We ran PBEsol+DMFT on VMo2Se2Te4 [P3m1] and found that its largest persistent d-electron local moment in the paramagnet is 0.810 Bohr magnetons, its max. instantaneous d moment is 1.959 Bohr magnetons and its ratio of the quasiparticle effective mass to the band mass is 1.661.